Calculated properties

With DFT-r2SCAN, we obtain for tetragonal (P42/nmc) Hf$_{0.5}$Zr$_{0.5}$O$_{2}$:Er with Er at a cation-site fraction of 6.25% and compensating V_O at an O-site fraction of 1.56% (in-plane cell vectors of the polar phase's (111) plane scaled by 0% biaxial strain, own orientation of lowest energy, one special quasi-random Hf$_{15}$Zr$_{15}$Er$_{2}$O$_{63}$ cell) (remark: not checked against measurements) a mean optical permittivity of 4.84.

With DFT-r2SCAN, we obtain for polar orthorhombic (space group No. 29) Hf$_{0.5}$Zr$_{0.5}$O$_{2}$ co-substituted with Gd (6.25% of cation sites) and Sc (6.25% of cation sites) plus compensating O-site vacancies (3.12% of O sites) (fully relaxed, single Hf$_{14}$Zr$_{14}$Gd$_{2}$Sc$_{2}$O$_{62}$ SQS) (remark: not checked against measurements; the polar phase is strongly distorted) a mean optical permittivity of 4.77.

With DFT-r2SCAN, we obtain for polar orthorhombic (Pca21) Hf$_{0.5}$Zr$_{0.5}$O$_{2}$ with Lu on 12.5% of the cation sites and compensating vacancies on 3.12% of the O sites (fully relaxed, single Hf$_{14}$Zr$_{14}$Lu$_{4}$O$_{62}$ SQS) (remark: not checked against measurements) a mean optical permittivity of 4.72.

With DFT (LDA), we obtain for tetragonal (P42/nmc) HfO2 with Er on 6.25% of the cation sites and compensating vacancies on 1.56% of the O sites (clamped to the polar phase's (111) plane at 0% biaxial strain, in its own lowest orientation, one quasi-random Hf30Er2O63 cell) (remark: not checked against measurements; the tetragonal cell is distorted, and is tetragonal only on average) a mean optical permittivity of 5.13.

Calculations on tetragonal (P42/nmc) Hf$_{0.5}$Zr$_{0.5}$O$_{2}$ co-doped with 12.5 at.% Lu and 12.5 at.% Nb (cation basis) (fully relaxed, single Hf$_{12}$Zr$_{12}$Lu$_{4}$Nb$_{4}$O$_{64}$ SQS) with DFT-PBEsol (remark: not checked against measurements) yield a mean optical permittivity of 5.43.

Calculations on polar orthorhombic (space group No. 29) Hf$_{0.5}$Zr$_{0.5}$O$_{2}$ co-substituted with Gd (3.12% of cation sites) and Ga (3.12% of cation sites) plus compensating O-site vacancies (1.56% of O sites) (fully relaxed, single Hf$_{15}$Zr$_{15}$GdGaO$_{63}$ SQS) with DFT (LDA) (remark: not checked against measurements) yield a mean optical permittivity of 5.27.

Calculations on t-phase HfO$_{2}$ (space group P42/nmc) (polar-phase (111) in-plane lattice, ε$_{∥}$ = 0%, this phase in its lowest-energy epitaxial orientation) with DFT-PBEsol (remark: not checked against measurements) yield a mean optical permittivity of 5.18.

Calculations on monoclinic P21/c HfO$_{2}$ with 6.25% cation-site Y doping and 1.56% of O sites vacant for charge compensation (fully relaxed, single Hf$_{30}$Y$_{2}$O$_{63}$ SQS) with r2SCAN+rVV10 (remark: not checked against measurements) yield a mean optical permittivity of 4.52.

With DFT-HSE06, we obtain for tetragonal (P42/nmc) ZrO2 with Ni on 9.38% of the cation sites and compensating vacancies on 4.69% of the O sites (stress-free, one quasi-random Zr29Ni3O61 cell) (remark: not checked against measurements; the tetragonal cell is distorted, and is tetragonal only on average) a mean optical permittivity of 4.65.

With DFT-PBEsol, we obtain for monoclinic (P21/c) HfO2 with La on 18.8% of the cation sites and compensating vacancies on 4.69% of the O sites (stress-free, one quasi-random Hf26La6O61 cell) (remark: not checked against measurements) a mean optical permittivity of 4.84.

With DFT (LDA), we obtain for ZrO$_{2}$:Ba,Nb (3.12 and 6.25 cat%, respectively) in the monoclinic P21/c phase (fully relaxed, single Zr$_{29}$Nb$_{2}$BaO$_{64}$ SQS) (remark: not checked against measurements) a mean optical permittivity of 5.43.

With DFT-PBEsol, we obtain for polar orthorhombic (Pca21) Hf0.5Zr0.5O2 with La on 12.5% of the cation sites and compensating vacancies on 3.12% of the O sites ((111) film at +2% biaxial strain, one quasi-random Hf14Zr14La4O62 cell) (remark: not checked against measurements; the polar phase is strongly distorted) a mean optical permittivity of 5.20.

Calculations on monoclinic P21/c HfO$_{2}$ with 18.8% cation-site Sc doping and 4.69% of O sites vacant for charge compensation (fully relaxed, single Hf$_{26}$Sc$_{6}$O$_{61}$ SQS) with DFT-r2SCAN (remark: not checked against measurements) yield a mean optical permittivity of 4.43.

Calculations on tetragonal (P42/nmc) Hf$_{0.5}$Zr$_{0.5}$O$_{2}$:Sr with Sr at a cation-site fraction of 3.12% and compensating V_O at an O-site fraction of 1.56% (in-plane cell vectors of the polar phase's (001) plane scaled by -1% biaxial strain, own orientation of lowest energy, one special quasi-random Zr$_{16}$Hf$_{15}$SrO$_{63}$ cell) with r2SCAN+rVV10 (remark: not checked against measurements) yield a mean optical permittivity of 4.88.

Calculations on monoclinic ZrO$_{2}$ (space group P21/c) in which lanthanum substitutes for 6.25% of the cations, filling one by one consecutive cation layers normal to b of the polar phase, and 1.56% of the oxygen sites are left empty to compensate (supercell of Zr$_{30}$La$_{2}$O$_{63}$, σ$_{ij}$ = 0 for all components) with DFT-r2SCAN (remark: not checked against measurements) yield a mean optical permittivity of 4.83.

With DFT-PBEsol, we obtain for tetragonal (P42/nmc) Hf$_{0.5}$Zr$_{0.5}$O$_{2}$:Sb with Sb at a cation-site fraction of 18.8% and compensating V_O at an O-site fraction of 4.69% (fully relaxed, single Hf$_{13}$Zr$_{13}$Sb$_{6}$O$_{61}$ SQS) (remark: not checked against measurements; the tetragonal cell is distorted, and is tetragonal only on average; the cell is held, and may deform if free) a mean optical permittivity of 5.74.

Calculations on Gd/F co-substituted polar orthorhombic ZrO$_{2}$, Gd at 12.5% of the cation sublattice and F at 6.25% of the anion sublattice (fully relaxed, single Zr$_{28}$Gd$_{4}$O$_{60}$F$_{4}$ SQS) with DFT (LDA) (remark: not checked against measurements) yield a mean optical permittivity of 5.23.

With DFT-r2SCAN, we obtain for polar orthorhombic (space group No. 29) Hf$_{0.5}$Zr$_{0.5}$O$_{2}$ co-substituted with Y (6.25% of cation sites) and Ce (3.12% of cation sites) plus compensating O-site vacancies (1.56% of O sites) (fully relaxed, single Zr$_{15}$Hf$_{14}$Y$_{2}$CeO$_{63}$ SQS) (remark: not checked against measurements) a mean optical permittivity of 4.87.

With DFT-PBEsol, we obtain for undoped tetragonal HfO$_{2}$ (P42/nmc) with charge-uncompensated vacancies on 1.56% of O sites (supercell of Hf$_{32}$O$_{63}$, σ$_{ij}$ = 0 for all components) (remark: not checked against measurements) a mean optical permittivity of 5.36.

With r2SCAN+rVV10, we obtain for tetragonal (P42/nmc) HfO2 with Al on 6.25% of the cation sites and Ta on 6.25% of the cation sites (clamped to the polar phase's (001) plane at 0% biaxial strain, in its own lowest orientation, one quasi-random Hf28Al2Ta2O64 cell) (remark: not checked against measurements; the tetragonal cell is distorted, and is tetragonal only on average) a mean optical permittivity of 4.64.

With DFT-r2SCAN, we obtain for monoclinic P21/c Hf$_{0.5}$Zr$_{0.5}$O$_{2}$ with 12.5% cation-site In doping and 3.12% of O sites vacant for charge compensation (fully relaxed, single Hf$_{14}$Zr$_{14}$In$_{4}$O$_{62}$ SQS) (remark: not checked against measurements) a mean optical permittivity of 4.59.

With DFT-PBEsol, we obtain for t-phase ZrO$_{2}$ (space group P42/nmc) (polar-phase (111) in-plane lattice, ε$_{∥}$ = -2%, this phase in its lowest-energy epitaxial orientation) (remark: not checked against measurements) a mean optical permittivity of 5.57.

With DFT-PBEsol, we obtain for monoclinic P21/c ZrO$_{2}$ with 9.38% cation-site Co doping and 4.69% of O sites vacant for charge compensation (fully relaxed, single Zr$_{29}$Co$_{3}$O$_{61}$ SQS) (remark: not checked against measurements) a mean optical permittivity of 5.37.

Calculations on polar orthorhombic (space group No. 29) HfO$_{2}$ co-substituted with Al (3.12% of cation sites) and Gd (3.12% of cation sites) plus compensating O-site vacancies (1.56% of O sites) (fully relaxed, single Hf$_{30}$AlGdO$_{63}$ SQS) with DFT-PBEsol (remark: not checked against measurements) yield a mean optical permittivity of 5.03.